Computed values

V adatom on W(100); transition-state theory on RPBE with r2SCAN+rVV10's prefactor (remark: the same calculation in r2SCAN+rVV10 missed its lab check on barriers); single-path hopping rate in the second most favorable direction at 25 °C 2.2e-17 s⁻¹; single-path hopping rate in the second most favorable direction at 100 °C 2.1e-11 s⁻¹; single-path hopping rate in the second most favorable direction at 250 °C 0.00013 s⁻¹; single-path hopping rate in the second most favorable direction at 400 °C 0.81 s⁻¹